Calculated properties

Q: What does DFT-PBEsol give for a (010) slab of orthorhombic praseodymium iridium germanide PrIrGe (Pnma, orthorhombic) (4.4 Å thick film)?
A: The WF is 3.38 eV.

Q: What does DFT-r2SCAN give for a Zn_Al center (5-fold site) in monoclinic Y3Ag3Al8 intermetallic (C2/m, monoclinic) (substituted fraction x = 1/16)?
A: The substitution energy is -0.17 eV.

Task: estimate the DFT-r2SCAN result for rhombohedral indium aluminum nitride In3Al2N5 (R-3m, rhombohedral).
Answer: unit-cell parameter a 3.119 Å and unit-cell parameter c 38.69 Å

Task: estimate the DFT-r2SCAN result for a Co_Cu center in tetragonal Pt2CuAl intermetallic (P4/mmm, tetragonal) (substituted fraction x = 1/8).
Answer: average DOS within approximately ±0.4 eV of the Fermi level 0.251 states/eV per atom, spin polarization near the Fermi level -16.62 %, total spin moment per cell 1.855 μB and highest spin magnetic moment among all atomic sites 1.985 μB

Q: What does DFT-r2SCAN give for a Cu_Pb center in rhombohedral lanthanum lead titanium oxide La2PbTiO6 (R3, rhombohedral) (substituted fraction x = 1/4)?
A: The unit-cell parameter a is 5.866 Å, the unit-cell parameter c is 15.17 Å, the ⟨dNN⟩ (dopant site, 3-fold coordination) is 1.906 Å and the ΔV/V (per-atom volumes) is -2.857 %.

Task: estimate the MS-PBEl result for a V_Al[0] center in tetragonal Ti2WAl intermetallic (P4/mmm, tetragonal) (32 atoms per supercell, pure elements as reference) (remark: doubtful: it includes the strain energy of another functional's geometry).
Answer: E_f 3.03 eV

In experiments on ZnTiO3 (R-3), the formation enthalpy is -309.1 kcal/mol (298 K).
Task: estimate the SevenNet-l3i5 (machine-learned potential) result for ilmenite-type ZnTiO3 (R-3).
Answer: formation energy from the elements -2.38 eV per atom

Task: estimate the vdW-DF3-opt2 result for a (110) slab of cubic magnesium rhodium cobalt silicide MgRhCoSi (F-43m, cubic) (4.1 Å thick film).
Answer: WF 4.34 eV